[GGA-PBEsol] CaSF in C2/m (remark: doubtful: it relaxed to a cell whose proportions differ from the given one's by over 8%): orientationally averaged effective hole mass (harmonic average) = 1.057 m0, G_VRH = 19.85 GPa, VRH Young's modulus = 54.08 GPa, polycrystalline Poisson's ratio ν (Hill average) = 0.362
[r²SCAN] ordered Cd₀.₂₅Hg₀.₅Zn₀.₂₅Te in #38: orientationally averaged effective hole mass (harmonic average) = 0.080 m0
[GGA-PBEsol] ordered RbNaSe₀.₅Te₀.₅ in #99 (remark: doubtful): orientationally averaged effective hole mass (harmonic average) = 1.025 m0
[mBJ] yttrium sesquiselenide in #12: orientationally averaged effective hole mass (harmonic average) = 0.650 m0
[BEEF-vdW] CsCuClBr in Cmcm: orientationally averaged effective hole mass (harmonic average) = 4.095 m0
[TASK] Rb2Mg2PSb in P4mm (remark: doubtful): orientationally averaged effective hole mass (harmonic average) = 0.686 m0
[OFR2] CdMn₂ZrO₆ in #146 (remark: doubtful): orientationally averaged effective hole mass (harmonic average) = 1.088 m0
[r²SCAN] La₂LuAlO₆ in #148 (remark: doubtful): orientationally averaged effective hole mass (harmonic average) = 1.513 m0
[r²SCAN] NaAuPbTe2 in P2/c: orientationally averaged effective hole mass (harmonic average) = 0.456 m0
[GGA-PBEsol] Sr₂Li₂MgO₂Se₂ in #139: orientationally averaged effective hole mass (harmonic average) = 0.612 m0, G_VRH = 47.19 GPa, VRH Young's modulus = 112.7 GPa, single-crystal elastic constant C11 = 145.0 GPa, single-crystal elastic constant C12 = 48.70 GPa
[GAM] ZrSn₃S₈ in #166: orientationally averaged effective hole mass (harmonic average) = 1.121 m0
[GGA-PBEsol] RbLiZn₃O₄ in #8: orientationally averaged effective hole mass (harmonic average) = 1.044 m0, G_VRH = 41.15 GPa, VRH Young's modulus = 107.1 GPa, polycrystalline Poisson's ratio ν (Hill average) = 0.301, polycrystalline longitudinal elastic wave velocity vl = 5.277 km s⁻¹